Formula & Symmetry & Method & Magnetic moment [μ_B/atom] & expt. \\
\hline
Ce2MnO4 & Fd-3m & r²SCAN+U & 0.00 & - \\
Fe4NbY & F-43m & DFT (r2SCAN) & 1.20 & - \\
FeMn4V5 & P4/mmm & DFT (r2SCAN) & 0.17 & - \\
BaN2Pu & P6_3/mmc & DFT (r2SCAN) & 1.00 & - \\
CaMn5O24Sr7Ti3 & Cm & r²SCAN+U & 0.07 & - \\
O6SbV2 & P4_2nm & r²SCAN+U & 0.00 & - \\
Sr2ZnOsO6 & I4/m & DFT (r2SCAN) & 0.20 & - \\
triiron tetraselenide (Fe3Se4) & C2/m & DFT (r2SCAN) & 0.00 & saturation moment per atom 0.0986 μB (ordered NiAs type) \\
Cs2I5TeU & I4mm & r²SCAN+U & 0.00 & - \\
Mg3RhSc4 & P4/mmm & DFT (r2SCAN) & 0.00 & - \\
KEuAsO4 & P21/m & DFT (r2SCAN) & 1.00 & - \\
KNpS2 & R-3m & r²SCAN+rVV10 & 1.00 & - \\